Computed values

| Formula | Case | Functional | Result |
|---|---|---|---|
| InGaTe2 | 2D form | DFT-r2SCAN | mean in-plane Young's modulus of the sheet 52.47 N/m; energy of mixing from InTe and GaTe as such sheets 13.16 meV/atom |
| Si7C | 2D form | PET-OMAD-S (machine-learned potential) | mean in-plane Young's modulus of the sheet 76.05 N/m |
| AlBN2 | 2D form | DFT-PBEsol | mean in-plane Young's modulus of the sheet 147.4 N/m |